Calculated properties

## hexagonal NbZrN2 (space group P-6m2)
GGA-PBE results
near-Fermi-level density of states (DOS, window half-width ≈ 0.2 eV): 0.393 states/eV per atom
average v_F: 4.154 10⁵ m/s

## 4H(b)-TaSe2, isolated sheet, 3 monolayers
PBE+D3(BJ) results
workfunction: 4.71 eV

## trigonal Zn3Cd3TeS2Se3(10-10) slab (space group P31m), 18.9-Å-thick slab
r²SCAN results
VBM depth below vacuum: 5.84 eV

## monoclinic HfCl4 (space group P2/c)
HSE06@PBE results
calculated band gap E_g: 5.45 eV

## La2LuAlO6 (space group C2/m)
mBJ results
directional harmonic mean hole mass ⟨1/m_h*⟩⁻¹: 1.711 m₀

## Ge3Si5 (space group Cm)
r²SCAN results
remark: doubtful: it includes the strain energy of another functional's geometry
formation energy from the elements: 0.01 eV/atom

## cubic PtBaSi(001) slab (space group P2_13), 13.3-Å-thick slab
GGA-PBEsol results
γ_surf: 1.12 J/m²

## orthorhombic MoW (space group Cmmm)
GGA-PBE results
near-Fermi-level density of states (DOS, window half-width ≈ 0.2 eV): 0.523 states/eV per atom
average v_F: 8.018 10⁵ m/s

## anti-CdCl2-type Cs2O(11-20) slab, 8.2-Å-thick slab
HSEsol results
calculated band gap E_g: 1.65 eV
experiment: Cs2O (R-3m): band gap = 2.0 eV (n-type)

## FeB-type TiSi (space group Pnma), (100) surface, 6.5 Å film
GGA-PBEsol results
remark: doubtful
near-Fermi-level density of states (DOS, window half-width ≈ 0.2 eV): 0.559 states/eV per atom

## Hf3S4Se2 (space group Cm), sheet, 2 layers
PBE+D3(BJ) results
nearest-neighbor distance averaged over all atoms: 2.561 Å
thickness between the outermost atoms: 8.990 Å
mean interlayer d-spacing: 5.918 Å

## monoclinic Li6Cl5Br (space group P2/m), neutral vacancy on the Li sublattice (site 4 of 4), 24-atom host supercell, chemical potentials taken from the elemental phases
MS2 results
remark: doubtful: it includes the strain energy of another functional's geometry
E_f: 4.79 eV

## HfZrC2 (space group P4/mmm), neutral Zr vacancy, 32-atom cell, from the pure elements
GGA-PBE results
E_f: 8.88 eV

## zinc blende SiGe
PBE+D2 results
calculated band gap E_g: 0.57 eV
experiment: Si0.5Ge0.5 (alloy, amorphous): optical gap = 1.45 eV (film, hydrogenated a-Si,Ge:H, about 50 at.% Ge, glow discharge, Tauc plot)

## β-TeO2
PBE+D3(BJ) results
remark: doubtful
directional harmonic mean hole mass ⟨1/m_h*⟩⁻¹: 0.919 m₀

## cubic ReCrCaSrO6 (space group F-43m)
GGA-PBE results
remark: doubtful
formation energy from the elements: -2.26 eV/atom

## trigonal Ag2BaS2(10-11) slab (space group P-3m1), 13.5-Å-thick slab
r²SCAN results
conduction band minimum below the vacuum level: 3.71 eV

## orthorhombic Al2TaTi(110) slab (space group Pmmm), 9.3-Å-thick slab
GGA-PBEsol results
workfunction: 4.56 eV

## cubic Au3Co (space group Pm-3m), neutral B at an interstitial site, supercell of 32 atoms
GGA-PBEsol results
remark: doubtful
near-Fermi-level density of states (DOS, window half-width ≈ 0.4 eV): 1.048 states/eV per atom

## orthorhombic NiCo4Y (space group Cmmm)
MACE-MPA-0 (machine-learned potential) results
cell volume per atom: 13.9 A^3/atom

## Ba3CaRu2O9 (space group P-3m1), neutral Ru vacancy, 30-atom cell, from the pure elements
GGA-PBE results
remark: doubtful: it includes the strain energy of another functional's geometry
E_f: 7.42 eV

## CdH2 (space group Fm-3m), (111) surface, 8.8 Å film
r2SCAN+D3(BJ)-ATM results
VBM depth below vacuum: 4.57 eV

## Zr2Ir (space group I4/mcm), (101) surface, 10.6 Å film
DFT-LDA results
workfunction: 3.49 eV

## cubic Zn4TeSe3 (space group P-43m)
r²SCAN results
length of lattice vector a: 5.779 Å

## monoclinic Al2In6P6SbAs (space group Cm)
PET-MAD-S 1.6 (machine-learned potential) results
isotropic shear modulus μ (Hill approximation): 31.42 GPa
Young's modulus (Voigt–Reuss–Hill average): 80.86 GPa
highest Γ-point phonon frequency of the simulation cell: 420.7 cm^-1
In3AlP3As–In3AlP3Sb mixing energy (Aem2 endmembers as reference): 3.918 meV atom⁻¹

## Ti3Co2NiSi3 (space group Amm2), (110) surface, 3.5 Å film
r²SCAN results
near-Fermi-level density of states (DOS, window half-width ≈ 0.2 eV): 0.690 states/eV per atom

## cubic PdK2Cl6(111) slab (space group Fm-3m), 5.7-Å-thick slab
GGA-PBE results
conduction band minimum below the vacuum level: 5.39 eV

## trigonal MnCd2S3 (space group P3m1), substitutional In on the Cd site (site 2 of 2), doped with 12.5% indium
GGA-PBE results
remark: not the ground state
length of lattice vector a: 4.127 Å
lattice constant c: 10.11 Å
avg. dopant–NN distance (4 neighbors): 2.594 Å
relative change in volume per atom: 0.884 %

## SnIrO4 (space group I41md), (110) surface, 9.3 Å film
GGA-PBE results
VBM depth below vacuum: 6.32 eV

## orthorhombic IrTiO4(100) slab (space group Cmmm), 12.8-Å-thick slab
GGA-PBEsol results
near-Fermi-level density of states (DOS, window half-width ≈ 0.2 eV): 0.470 states/eV per atom

## Cu2O (space group Pn-3m), (111) surface, 7.2 Å film
rigid-ion Morse (force field) results
γ_surf: 0.73 J/m²

## orthorhombic Ti3HfN4 (space group Cmmm), substitutional Zr on the Ti site (site 1 of 2), 1 in every 12 substituted
r²SCAN results
substitution energy: 0.20 eV